Calculated properties

Compound, Space group, System, Functional, Remark, Defect formation energy [eV]
ordered Cs0.5Rb0.5H, Cmmm, "neutral cesium-on-rubidium antisite defect (CsRb), referenced to the elemental phases, 32 atoms per supercell, biaxial ε∥ = +1.2% in (110)", LAK, doubtful: it includes the strain energy of another functional's geometry, 0.04
CrAl7, Fm-3m, "neutral Al-on-Cr antisite, 32-atom cell, Al-rich", revTPSS, doubtful: it includes the strain energy of another functional's geometry, -0.10
HfTa2Nb2C5, C2/m, "neutral carbon self-interstitial (C_i), 30-atom supercell, elemental reference states", SG4, doubtful: it includes the strain energy of another functional's geometry, 4.55
CaLaPTe, R3m, "neutral La-on-Ca antisite, 28-atom cell, from the pure elements", BEEF-vdW, doubtful, -0.29
AgBiOSe, P4/nmm, "neutral missing selenium atom (VSe), 32-atom supercell, elemental reference states", PBEsol, -, 1.72
Sc5Sn2Sb, I4/mcm, "neutral antimony-on-tin antisite defect (SbSn), 32-atom supercell, elemental reference states", r2SCAN+SOC, doubtful: it includes the strain energy of another functional's geometry, -0.56
ZrTa3C4, R-3m, "neutral interstitial oxygen (O_i), 32-atom supercell, elemental reference states", LDA, doubtful: it includes the strain energy of another functional's geometry, 0.35
Ti3FePd12, P-6m2, "neutral interstitial boron (B_i), 48-atom supercell, elemental reference states", r2SCAN, -, 0.41
Ca2Au8Sn, P-1, "neutral missing gold atom (VAu) (next to 4 Au and 2 Sn), 33-atom supercell, elemental reference states", r2SCAN, doubtful: it includes the strain energy of another functional's geometry, 0.95
ordered MgPbS1.5Se0.5, Pm, "neutral interstitial copper (Cu_i), 32-atom supercell, elemental reference states", mBEEF, doubtful: it includes the strain energy of another functional's geometry, 1.99
PtAu4, I4/m, "neutral Pt interstitial, 30-atom cell, Pt-rich", PBEsol, -, 4.16
GaAlSSe2, Cc, "neutral aluminum-on-gallium antisite defect (AlGa), 30-atom supercell, elemental reference states", PBEsol, -, -0.71
LiLa2FeO6, R-3, "neutral iron-on-lanthanum antisite defect (FeLa), 40-atom supercell, elemental reference states", PBEsol, not the ground state, 8.07
Mg6AuBi2, P-62m, "neutral missing magnesium atom (VMg) (10-fold site), 27-atom supercell, elemental reference states", HSE06, doubtful: it includes the strain energy of another functional's geometry, 1.49
CaMg14Zr, P4/mmm, "neutral O interstitial, 32-atom cell, from the pure elements", LDA, doubtful: it includes the strain energy of another functional's geometry, -5.01
ZrPdSn, P6_3/mmc, "neutral missing palladium atom (VPd), 36-atom supercell, elemental reference states", HSE06, doubtful: it includes the strain energy of another functional's geometry, 1.91
Ga3PSb2, R3, "neutral interstitial oxygen (O_i), 24-atom supercell, elemental reference states", SevenNet-0 (machine-learned potential), -, -1.70
GaBPAs, R3m, "neutral missing phosphorus atom (VP), -1.2% biaxial strain in the (0001) plane of the ordered structure, 28-atom supercell, referenced to the pure elements", PBEsol, -, 1.79
CdSn3O4, P21/m, "neutral Sn-on-Cd antisite, 32-atom cell, from the pure elements", optB86b-vdW, doubtful: it includes the strain energy of another functional's geometry, -1.73
MgAu6Zn5, C2/m, "neutral C interstitial, 24-atom cell, from the pure elements", PET-OMat-S (machine-learned potential), -, 3.61
Na16Ba6N, Im-3m, "neutral barium-on-sodium antisite defect (BaNa) (8-fold site), 46-atom supercell, elemental reference states", PBEsol, -, 0.34
Ca2NiTe4O10Cl2, P-1, "neutral missing oxygen atom (VO) (site 5 of 5), 38-atom supercell, elemental reference states", r2SCAN+rVV10, doubtful: it includes the strain energy of another functional's geometry, 3.52
CdSn4Se5, I4, "neutral missing selenium atom (VSe) (next to 1 Cd and 5 Sn), 30-atom supercell, elemental reference states", HSE06, doubtful: it includes the strain energy of another functional's geometry, 1.70
YMnSi, Pnma, "neutral missing manganese atom (VMn), 24-atom supercell, elemental reference states", PBEsol, -, 1.03